Simulation summary

Within GGA-PBEsol, Ti2TaGe6 (#21) is found to have a formation energy per atom of -0.47 eV/atom.
NaPbIrH6 (P3m1) was studied in PBEsol+SOC (remark: doubtful: it includes the strain energy of another functional's geometry), where its formation energy per atom equals -0.13 eV/atom.
InAlPAs (P-4m2) was studied in SCAN (remark: doubtful: it includes the strain energy of another functional's geometry), where its formation energy per atom equals -0.48 eV/atom.
TiTa (#74) was studied in HSE06 hybrid DFT, where its formation energy per atom equals 0.15 eV/atom.
CsInRuH6 (#149) was studied in GGA-PBEsol, where its formation energy per atom equals -0.17 eV/atom.
Hf8CoRhZn2 (#139) was studied in GGA-PBEsol, where its formation energy per atom equals -0.31 eV/atom.
Within GGA-PBEsol, SrPt2Cu3 (P6/mmm) is found to have a formation energy per atom of -0.32 eV/atom.
ZrNi4Ga (#216) was studied in SOGGA, where its formation energy per atom equals -0.47 eV/atom.
Within HSE06 hybrid DFT, Nb6WAl (#200) (remark: doubtful: it includes the strain energy of another functional's geometry) is found to have a formation energy per atom of -0.14 eV/atom.
Ag3InAl6 (#164) was studied in SevenNet-l3i5 (machine-learned potential) (remark: doubtful: it relaxed to a cell whose proportions differ from the given one's by over 8%), where its formation energy per atom equals 0.01 eV/atom.
Within HSE06 hybrid DFT, Ti5Si (R32) is found to have a formation energy per atom of -0.33 eV/atom.
Hf3TaPd2Sb6 (Fmm2) was studied in r2SCAN+SOC, where its formation energy per atom equals -0.43 eV/atom.